Simulation summary

Formula  Theory  Remark  Segregation energy referenced to the solute's lowest-energy site in bulk Rh (negative values favor segregation) [eV]
P diffusion along the Σ9 (221)[1-10] STGB in fcc Rh  DFT-r2SCAN  this method missed its lab check  -1.75